Mn2V3AlS8 in R-3m, rhombohedral, lattice fixed to that of Mn2Cr3AlS8 by r²SCAN -> mean nearest-neighbor separation 2.380 Å, average V-site bond length (6 nearest neighbors) 2.438 Å
V10FeCo in I4/mmm, on the lattice of Nb10FeCo by r²SCAN (remark: doubtful) -> mean nearest-neighbor separation 2.791 Å, d_avg (V site to first-shell neighbours) 2.966 Å
KScTe4 in P4/nbm, tetragonal, lattice fixed to that of KGdTe4 by PBEsol -> mean nearest-neighbor separation 3.032 Å, average Sc-site bond length (8 nearest neighbors) 3.084 Å
SrScNi2Ga2 in P-3m1, trigonal, lattice fixed to that of SrScPt2Ga2 by r²SCAN -> mean nearest-neighbor separation 2.608 Å, average Ni-site bond length (7 nearest neighbors) 2.609 Å
Cu2HgSiSeS2Te in Cm, +3% uniaxial strain along [001], other dimensions held by HSE06 -> mean nearest-neighbor separation 2.334 Å, distance from sulfur to the closest atom in its first coordination shell 2.155 Å, first-shell S bond distance (max.) 2.374 Å
RbK4CuAs2 in R-3m, rhombohedral, lattice fixed to that of RbK4CuSb2 by HSE06 -> mean nearest-neighbor separation 3.146 Å, d_avg (As site to first-shell neighbours) 2.369 Å
In2Sn3S3Te3 in R3m, on the lattice of In2Ge3S3Te3 by r2SCAN+rVV10 -> mean nearest-neighbor separation 2.755 Å, average Sn-site bond length (3 nearest neighbors) 2.720 Å
MoBO4 in I-4, tetragonal, lattice fixed to that of CrBO4 by r²SCAN -> mean nearest-neighbor separation 1.523 Å, average Mo-site bond length (4 nearest neighbors) 1.826 Å
TaMnCo6 in P4/mmm, tetragonal, lattice fixed to that of TaMnRh6 by r²SCAN -> mean nearest-neighbor separation 2.716 Å, average Co-site bond length (12 nearest neighbors) 2.718 Å
ZrAuSn in Pnma, on the lattice of ZrCuSn by PBEsol -> mean nearest-neighbor separation 2.660 Å, average Au-site bond length (10 nearest neighbors) 2.877 Å
YPd2Zn3 in P6/mmm, hexagonal, lattice fixed to that of YPd2Al3 by r²SCAN -> mean nearest-neighbor separation 2.691 Å, average Zn-site bond length (8 nearest neighbors) 2.646 Å
LuC2 in C2/c, monoclinic, lattice fixed to that of GdC2 by PBEsol -> mean nearest-neighbor separation 1.648 Å, average Lu-site bond length (10 nearest neighbors) 2.660 Å
CoV in Pm-3m, cubic, +1% axial strain along [110] at fixed cross-section by PBEsol -> mean nearest-neighbor separation 2.474 Å, distance from vanadium to the closest atom in its first coordination shell 2.474 Å, first-shell V bond distance (max.) 2.490 Å
ordered ZnSe0.2Te0.8 in I-4, tetragonal, lattice fixed to that of Zn5STe4 by HSE06 -> mean nearest-neighbor separation 2.546 Å, average Se-site bond length (4 nearest neighbors) 2.469 Å
BaPbAu2As2 in P-3m1, trigonal, lattice fixed to that of BaCaAu2As2 by r²SCAN -> mean nearest-neighbor separation 2.830 Å, average Pb-site bond length (12 nearest neighbors) 3.273 Å
Ge2Te5 in C2/m, monoclinic, shear strain of +5.4% between the [100] and [010] directions by HSE06 -> mean nearest-neighbor separation 2.731 Å, distance from tellurium to the closest atom in its first coordination shell 2.639 Å, first-shell Te bond distance (max.) 3.305 Å
Zr2TiPd2Ni2As4 in Pm, +3% biaxial strain in the (001) plane, other dimensions held by r²SCAN -> mean nearest-neighbor separation 2.517 Å, distance from nickel to the closest atom in its first coordination shell 2.419 Å, first-shell Ni bond distance (max.) 2.894 Å
CdSnO2 in Pmn2_1, orthorhombic, +1.5% axial strain along [010] at fixed cross-section by r2SCAN+rVV10 -> mean nearest-neighbor separation 2.248 Å, distance from tin to the closest atom in its first coordination shell 2.161 Å, first-shell Sn bond distance (max.) 2.167 Å
AgAlO2 in P6_3/mmc, hexagonal, shear strain of +4.5% between the [0001] and [11-20] directions by HSE06 -> mean nearest-neighbor separation 1.966 Å, distance from oxygen to the closest atom in its first coordination shell 1.920 Å, first-shell O bond distance (max.) 2.103 Å
Cs2MnF6 in P-3m1, trigonal, (0001) biaxial strain, ε_∥ = +2%, ε_⊥ = 0 by PBEsol -> mean nearest-neighbor separation 2.115 Å, distance from cesium to the closest atom in its first coordination shell 3.132 Å, first-shell Cs bond distance (max.) 3.255 Å
TaIr in Pnma, orthorhombic, lattice fixed to that of TaCo by r²SCAN -> mean nearest-neighbor separation 2.486 Å, average Ir-site bond length (11 nearest neighbors) 2.654 Å
VMo2S4Te2 in P3m1, trigonal, lattice fixed to that of WMo2S4Te2 by r2SCAN+D3(BJ) -> mean nearest-neighbor separation 2.501 Å, average V-site bond length (6 nearest neighbors) 2.385 Å
IrInS4 in P2/m, monoclinic, lattice fixed to that of IrAuS4 by r²SCAN -> mean nearest-neighbor separation 2.326 Å, average In-site bond length (4 nearest neighbors) 2.501 Å
BaZn2Bi2 in I4/mmm, tetragonal, +1.5% axial strain along [110] at fixed cross-section by r²SCAN -> mean nearest-neighbor separation 2.921 Å, distance from bismuth to the closest atom in its first coordination shell 2.981 Å, first-shell Bi bond distance (max.) 2.981 Å